Calculated properties

HSE06 run on AlN, (101̄0) surface plane, film 5.4 angstroms in thickness finished: calculated direct band gap = 3.807 eV; vs lab value: bulk AlN (wurtzite, P63mc): band gap 6.2 eV (300 K, direct)
HSE06@PBE run on tetragonal Ga₃PAs₂ (I4̄m2) finished: calculated direct band gap = 1.710 eV